DFT results

Q: What does DFT (r2SCAN) give for tetragonal Sr$_2$Pt$_4$Si$_2$As (I$\bar{4}$m2)?
A: The As-site V$_{zz}$ is 5.85 ×10²¹ V/m², the quadrupole asymmetry parameter for arsenic is 0.00, the As quadrupolar coupling magnitude is 44.0 MHz and the highest pure quadrupole resonance frequency of arsenic is 22.0 MHz.

Q: What does DFT (r2SCAN) give for orthorhombic ScZrCu$_6$ (Pmm2)?
A: The Sc-site V$_{zz}$ is 1.54 ×10²¹ V/m², the quadrupole asymmetry parameter for scandium is 0.20, the Sc quadrupolar coupling magnitude is 8.18 MHz, the highest pure quadrupole resonance frequency of scandium is 1.74 MHz, the Zr-site V$_{zz}$ is 4.19 ×10²¹ V/m² and the quadrupole asymmetry parameter for zirconium is 0.34.

Task: estimate the DFT (r2SCAN) result for monoclinic Ag$_2$FeSiS$_4$ (Pc).
Answer: Fe-site V$_{zz}$ 12.8 ×10²¹ V/m², quadrupole asymmetry parameter for iron 0.87, Si-site V$_{zz}$ -0.114 ×10²¹ V/m² and quadrupole asymmetry parameter for silicon 0.89

Q: What does r2SCAN+rVV10 give for triclinic C$_{22}$H$_{19}$CuN$_3$O$_5$S (P1)?
A: The Cu-site V$_{zz}$ is -5.97 ×10²¹ V/m², the quadrupole asymmetry parameter for copper is 0.27, the Cu quadrupolar coupling magnitude is 31.8 MHz, the highest pure quadrupole resonance frequency of copper is 16.1 MHz, the S-site V$_{zz}$ is 0.89 ×10²¹ V/m² and the quadrupole asymmetry parameter for sulfur is 0.56.

Q: What does r2SCAN+U give for orthorhombic MnSeO$_3$ (Pnma)?
A: The Mn-site V$_{zz}$ is -2.68 ×10²¹ V/m², the quadrupole asymmetry parameter for manganese is 0.58, the Mn quadrupolar coupling magnitude is 21.4 MHz, the highest pure quadrupole resonance frequency of manganese is 6.06 MHz, the Se-site V$_{zz}$ is -36.2 ×10²¹ V/m² and the quadrupole asymmetry parameter for selenium is 0.08.

Q: What does DFT (r2SCAN) give for tetragonal Nb$_2$CoRh (P4/mmm)?
A: The Nb-site V$_{zz}$ is -0.70 ×10²¹ V/m², the quadrupole asymmetry parameter for niobium is 0.00, the Nb quadrupolar coupling magnitude is 5.44 MHz, the highest pure quadrupole resonance frequency of niobium is 0.906 MHz, the Co-site V$_{zz}$ is -1.10 ×10²¹ V/m² and the quadrupole asymmetry parameter for cobalt is 0.00.

Q: What does r2SCAN+rVV10 give for Mn2NbSe6 (C2/m)?
A: The Mn-site V$_{zz}$ is 1.38 ×10²¹ V/m², the quadrupole asymmetry parameter for manganese is 0.09, the Mn quadrupolar coupling magnitude is 11.0 MHz, the highest pure quadrupole resonance frequency of manganese is 3.29 MHz, the Nb-site V$_{zz}$ is 6.10 ×10²¹ V/m² and the quadrupole asymmetry parameter for niobium is 0.78.

Q: What does DFT (r2SCAN) give for L10-ordered FeAu?
A: The Fe-site V$_{zz}$ is 7.45 ×10²¹ V/m² and the quadrupole asymmetry parameter for iron is 0.00.

Task: estimate the DFT (r2SCAN) result for monoclinic KNaZnO$_2$ (C2/c).
Answer: O-site V$_{zz}$ -3.59 ×10²¹ V/m², quadrupole asymmetry parameter for oxygen 0.77, O quadrupolar coupling magnitude 2.22 MHz and highest pure quadrupole resonance frequency of oxygen 0.612 MHz

Task: estimate the r2SCAN+rVV10 result for rhombohedral TlReCl$_6$ (R$\bar{3}$).
Answer: Cl-site V$_{zz}$ 13.3 ×10²¹ V/m², quadrupole asymmetry parameter for chlorine 0.12, Cl quadrupolar coupling magnitude 26.2 MHz and highest pure quadrupole resonance frequency of chlorine 13.1 MHz

Task: estimate the DFT (r2SCAN) result for hexagonal BaAgZn (P6$_3$/mmc).
Answer: Zn-site V$_{zz}$ 6.52 ×10²¹ V/m², quadrupole asymmetry parameter for zinc 0.00, Zn quadrupolar coupling magnitude 19.2 MHz and highest pure quadrupole resonance frequency of zinc 5.77 MHz

Task: estimate the DFT (r2SCAN) result for Cs2Pb(TeO3)2 (R-3m).
Answer: Cs-site V$_{zz}$ -2.08 ×10²¹ V/m², quadrupole asymmetry parameter for cesium 0.00, Cs quadrupolar coupling magnitude 0.172 MHz, highest pure quadrupole resonance frequency of cesium 0.037 MHz, Pb-site V$_{zz}$ -1.27 ×10²¹ V/m² and quadrupole asymmetry parameter for lead 0.00

Task: estimate the r2SCAN+rVV10 result for monoclinic RbHgAuS$_2$ (P2/c).
Answer: Rb-site V$_{zz}$ 2.34 ×10²¹ V/m², quadrupole asymmetry parameter for rubidium 0.02, Rb quadrupolar coupling magnitude 7.57 MHz, highest pure quadrupole resonance frequency of rubidium 3.78 MHz, S-site V$_{zz}$ -2.92 ×10²¹ V/m² and quadrupole asymmetry parameter for sulfur 0.72

Q: What does DFT (r2SCAN) give for PdAu4Zn (C2/m)?
A: The Pd-site V$_{zz}$ is 3.43 ×10²¹ V/m², the quadrupole asymmetry parameter for palladium is 0.51, the Pd quadrupolar coupling magnitude is 54.8 MHz, the highest pure quadrupole resonance frequency of palladium is 15.7 MHz, the Zn-site V$_{zz}$ is 0.42 ×10²¹ V/m² and the quadrupole asymmetry parameter for zinc is 0.76.

Task: estimate the DFT (r2SCAN) result for rhombohedral Am$_6$VO$_{12}$ (R$\bar{3}$).
Answer: V-site V$_{zz}$ 2.71 ×10²¹ V/m², quadrupole asymmetry parameter for vanadium 0.00, V quadrupolar coupling magnitude 3.41 MHz and highest pure quadrupole resonance frequency of vanadium 0.731 MHz

Task: estimate the DFT (r2SCAN) result for tetragonal Ni$_2$RuCu (P4/mmm).
Answer: Ni-site V$_{zz}$ -0.68 ×10²¹ V/m², quadrupole asymmetry parameter for nickel 0.00, Ni quadrupolar coupling magnitude 2.66 MHz, highest pure quadrupole resonance frequency of nickel 1.33 MHz, Ru-site V$_{zz}$ -1.30 ×10²¹ V/m² and quadrupole asymmetry parameter for ruthenium 0.00